Computed values

With LDA on r2SCAN+rVV10 geometries, we obtain for a free-standing (010) film of 6 cation layers cut from polar orthorhombic (Pca21) HfO2 (polar axis c, 2×1 cell, bare, doped with 2 Al for Hf and 1 O vacancy per 53 Å² cell, dopants in the outermost cation layer at the face with the higher vacuum level before doping) (remark: the same calculation in r2SCAN+rVV10 missed its lab check; the doped film is only metastable with the dopants in the middle) a solute segregation energy E$_{segr}$ from the film's mid-thickness (negative for favourable segregation) of -0.480 eV per Al.